Computed values

At the MACE-MPA-0 (machine-learned potential) level, Ni4Cu2Ag2In3Sn [Imm2] shows a ΔE_f of -0.01 eV per atom. At the SOGGA level, a (100)-oriented surface of Ti2MoGe2 [P4/mbm] (13.2 Å thick) (remark: doubtful: it includes the strain energy of another functional's geometry) shows a surface energy per unit area of 2.59 J/m². At the r²SCAN level, zinc at the silver position (site 2 of 2) in Ag2SbAlTe4 [I-4] (substituted fraction x = 1/10) (remark: doubtful: the moment doesn't fit the electron count, so bands are partly filled on this k-mesh) shows a total magnetic moment per cell of 0.750 μ_B and a maximum atom-resolved spin moment of 0.060 μ_B. According to PET-OMat-S (machine-learned potential), the neutral hydrogen interstitial in Nb3N2 [R-3c] (40-atom supercell, Nb-rich conditions) has a defect formation energy of -0.03 eV. According to r²SCAN, a (100)-oriented surface of ordered Sn0.5Ge0.5Te [Fdd2] (19.4 Å thick) has a surface energy per unit area of 0.33 J/m². According to GAM, a (110)-oriented surface of InSb [P42/mnm] (8.4 Å thick) has a work function of 4.53 eV. Measurements on InSb (F-43m) find a work function of 4.75 eV (single crystal, (110) face, n-type). At the HSE06 level, CdZn2SeTe2 [C222] shows a calculated largest energy gap near the Fermi level of 0.732 eV and a calculated HOMO-LUMO gap of 0.732 eV. At the WC level, a neutral Pd-on-Al antisite in PdNi3Ga3Al [R3] (32-atom cell) shows a N(E) within ~0.4 eV of E_F of 0.456 states/eV per atom. According to r2SCAN+rVV10, nitrogen at the carbon position in Ti3TaC [C2/m] (substituted fraction x = 1/6) has a N(E) within ~0.4 eV of E_F of 0.863 states/eV per atom. At the HSEsol level, LaPo [Fm-3m] shows a K_0 of 58 GPa. According to r²SCAN, Ti2TaNbN4 [I4/mmm] has a ΔE_f of -1.52 eV per atom. According to LDA, the (10-11) surface of VCu2 [P6/mmm] (10.0 Å film) (remark: doubtful: it includes the strain energy of another functional's geometry) has a surface energy per unit area of 2.32 J/m². According to PET-OMAD-S (machine-learned potential), Tl2CuCl2Br2 [I4/mmm] has a mean atomic volume of 25.9 Å³ per atom. According to GGA-PBEsol, Sc2BiO2 [I4/mmm] has a N(E) within ~0.2 eV of E_F of 0.114 states/eV per atom, a G_Hill of 37.78 GPa, an isotropic Young's modulus in the Voigt–Reuss–Hill (VRH) scheme of 98.65 GPa, an elastic constant C11 of 166.7 GPa, an elastic constant C12 of 89.30 GPa and an elastic constant C13 of 34.90 GPa. At the r²SCAN level, the neutral germanium vacancy in a sheet of SrGe2As2 (simulation box of 35 atoms) (remark: doubtful) shows an EA of 5.05 eV. At the LDA level, chlorine at the boron position (6-fold site) in Ru2B3 [P63/mmc] (substituted fraction x = 1/24) (remark: doubtful: it includes the strain energy of another functional's geometry) shows a substitution energy E_sub of 5.23 eV. According to r²SCAN, the neutral zinc self-interstitial in CdZn2STe2 [I-4m2] (relative to the pure elements, supercell of 30 atoms) has a defect formation energy of 1.73 eV. According to r²SCAN, a neutral In vacancy (next to 2 As and 2 P) in In5N2PAs2 [Imm2] (30-atom cell) has a mean outward relaxation of the nearest neighbours around the defect of -0.460 Å and a displacement d_max of the most displaced host atom of 0.542 Å. According to N12, AgCuIn2Te2S2 [Fmm2] has a ΔE_f of -0.26 eV per atom. According to r²SCAN, the neutral cobalt vacancy (site 2 of 2) in MoRu4Co3 [Cmm2] (simulation box of 32 atoms) has a N(E) within ~0.4 eV of E_F of 1.052 states/eV per atom, a degree of spin polarisation around E_F of -11.94 %, a total magnetic moment per cell of 15.68 μ_B and a maximum atom-resolved spin moment of 1.630 μ_B. According to rev-vdW-DF2, SnGeSSe [P21/m] has a ΔE_f of -0.42 eV per atom. At the GGA-PBEsol level, the neutral gallium vacancy in Hf2Cu3Ga [Fmmm] (relative to the pure elements, supercell of 36 atoms) shows a defect formation energy of 2.29 eV. At the r²SCAN level, Ba3Mg3Au6Zn2Cd [C2] shows a mean atomic volume of 24.4 Å³ per atom. At the PET-OMat-S+D3(BJ) (machine-learned potential) level, iodine at the tellurium position in ordered ZnSe0.75Te0.25 [Pmm2] (substituted fraction x = 1/4) shows a substitution energy E_sub of -0.09 eV. According to r²SCAN, selenium at the arsenic position (site 5 of 5) in ordered InP0.125As0.875 [Pmm2] (substituted fraction x = 1/14) has a calculated HOMO-LUMO gap of 0.000 eV. At the r²SCAN level, manganese at the indium position in InS [Pnnm] (substituted fraction x = 1/16) shows a total magnetic moment per cell of 4 μ_B and a maximum atom-resolved spin moment of 4.106 μ_B. According to OFR2, BaGaBO3F2 [P63/m] has a calculated largest energy gap near the Fermi level of 5.322 eV and a calculated HOMO-LUMO gap of 5.322 eV. According to r2SCAN+D3(BJ), Ti3Cu [Pm-3n] has a N(E) within ~0.4 eV of E_F of 1.099 states/eV per atom. According to r²SCAN, Ba3Sr4 [I4/mmm] has a ΔE_f of 0.01 eV per atom. According to r2SCAN+D3(BJ)-ATM, a (001)-oriented surface of Al2V2O7 [C2/c] (9.7 Å thick) has a surface energy per unit area of 1.36 J/m². According to WC, the neutral cesium vacancy in Cs2Hg3I8 [Cm] (simulation box of 26 atoms) has a calculated largest energy gap near the Fermi level of 1.856 eV and a calculated HOMO-LUMO gap of 0.000 eV. At the HSEsol level, a sheet of NbMo2Se6 [Cm] (1 layer) shows a N(E) within ~0.2 eV of E_F of 0.347 states/eV per atom.